| compound | space group | functional | theoretical VBM–CBM gap [eV] |
|---|---|---|---|
| SiBr3At | Pmn21 | r²SCAN+D3(BJ) | 3.3 |